CaGa₂As₂ (space group P6₃/mmc, hexagonal), electrons as charge carriers
functional: HSE06 + spin-orbit coupling
thermoelectric power at 900 K and a carrier density of 1e+18 cm⁻³: -104 uV/K
thermoelectric power at 900 K and a carrier density of 1e+19 cm⁻³: -382 uV/K
thermoelectric power at 900 K and a carrier density of 1e+20 cm⁻³: -243 uV/K
thermoelectric power at 900 K and a carrier density of 1e+21 cm⁻³: -119 uV/K

melilite-type Ca₂ZnGe₂O₇, holes
functional: HSE06 + spin-orbit coupling
thermoelectric power at 900 K and a carrier density of 1e+18 cm⁻³: 818 uV/K
thermoelectric power at 900 K and a carrier density of 1e+19 cm⁻³: 619 uV/K
thermoelectric power at 900 K and a carrier density of 1e+20 cm⁻³: 421 uV/K
thermoelectric power at 900 K and a carrier density of 1e+21 cm⁻³: 223 uV/K

Li₄NCl (space group R-3m, rhombohedral), electrons as charge carriers
functional: r²SCAN + spin-orbit coupling
thermoelectric power at 900 K and a carrier density of 1e+18 cm⁻³: -635 uV/K
thermoelectric power at 900 K and a carrier density of 1e+19 cm⁻³: -437 uV/K
thermoelectric power at 900 K and a carrier density of 1e+20 cm⁻³: -246 uV/K
thermoelectric power at 900 K and a carrier density of 1e+21 cm⁻³: -95 uV/K

kieserite-type MgSeO₄·H₂O, electrons as charge carriers
functional: r²SCAN + spin-orbit coupling
thermoelectric power at 900 K and a carrier density of 1e+18 cm⁻³: -561 uV/K
thermoelectric power at 900 K and a carrier density of 1e+19 cm⁻³: -364 uV/K
thermoelectric power at 900 K and a carrier density of 1e+20 cm⁻³: -179 uV/K

Ca₂(SO₃)(SO₄) (space group P-1, triclinic), holes
functional: r²SCAN + spin-orbit coupling
remark: The holes are so heavy that they may hop rather than move in bands, which the calculation assumes
thermoelectric power at 900 K and a carrier density of 1e+18 cm⁻³: 788 uV/K
thermoelectric power at 900 K and a carrier density of 1e+19 cm⁻³: 590 uV/K
thermoelectric power at 900 K and a carrier density of 1e+20 cm⁻³: 391 uV/K
thermoelectric power at 900 K and a carrier density of 1e+21 cm⁻³: 193 uV/K

B6P (space group R-3m), holes
functional: r²SCAN + spin-orbit coupling
thermoelectric power at 900 K and a carrier density of 1e+18 cm⁻³: 777 uV/K
thermoelectric power at 900 K and a carrier density of 1e+19 cm⁻³: 579 uV/K
thermoelectric power at 900 K and a carrier density of 1e+20 cm⁻³: 381 uV/K
thermoelectric power at 900 K and a carrier density of 1e+21 cm⁻³: 190 uV/K

rhombohedral As₂Te₃, electrons as charge carriers
functional: HSE06 + spin-orbit coupling
thermoelectric power at 900 K and a carrier density of 1e+18 cm⁻³: -101 uV/K
thermoelectric power at 900 K and a carrier density of 1e+19 cm⁻³: -226 uV/K
thermoelectric power at 900 K and a carrier density of 1e+20 cm⁻³: -232 uV/K
thermoelectric power at 900 K and a carrier density of 1e+21 cm⁻³: -121 uV/K

LuBi3O6 (space group R-3), electrons
functional: r²SCAN + spin-orbit coupling
thermoelectric power at 900 K and a carrier density of 1e+18 cm⁻³: -739 uV/K
thermoelectric power at 900 K and a carrier density of 1e+19 cm⁻³: -541 uV/K
thermoelectric power at 900 K and a carrier density of 1e+20 cm⁻³: -343 uV/K
thermoelectric power at 900 K and a carrier density of 1e+21 cm⁻³: -148 uV/K

schafarzikite-type ZnSb₂O₄, electrons as charge carriers
functional: r²SCAN + spin-orbit coupling
thermoelectric power at 900 K and a carrier density of 1e+18 cm⁻³: -750 uV/K
thermoelectric power at 900 K and a carrier density of 1e+19 cm⁻³: -551 uV/K
thermoelectric power at 900 K and a carrier density of 1e+20 cm⁻³: -354 uV/K
thermoelectric power at 900 K and a carrier density of 1e+21 cm⁻³: -160 uV/K

GeO (space group Pca2₁, orthorhombic), holes
functional: r²SCAN + spin-orbit coupling
thermoelectric power at 900 K and a carrier density of 1e+18 cm⁻³: 641 uV/K
thermoelectric power at 900 K and a carrier density of 1e+19 cm⁻³: 443 uV/K
thermoelectric power at 900 K and a carrier density of 1e+20 cm⁻³: 248 uV/K
thermoelectric power at 900 K and a carrier density of 1e+21 cm⁻³: 86 uV/K

CaLa2B10O19 (space group C2), holes
functional: r²SCAN + spin-orbit coupling
remark: The holes are so heavy that they may hop rather than move in bands, which the calculation assumes
thermoelectric power at 900 K and a carrier density of 1e+18 cm⁻³: 915 uV/K
thermoelectric power at 900 K and a carrier density of 1e+19 cm⁻³: 716 uV/K
thermoelectric power at 900 K and a carrier density of 1e+20 cm⁻³: 518 uV/K
thermoelectric power at 900 K and a carrier density of 1e+21 cm⁻³: 319 uV/K

half-Heusler LuNiSb (space group F-43m), electrons
functional: HSE06 + spin-orbit coupling
thermoelectric power at 900 K and a carrier density of 1e+18 cm⁻³: 10 uV/K
thermoelectric power at 900 K and a carrier density of 1e+19 cm⁻³: -68 uV/K
thermoelectric power at 900 K and a carrier density of 1e+20 cm⁻³: -270 uV/K
thermoelectric power at 900 K and a carrier density of 1e+21 cm⁻³: -122 uV/K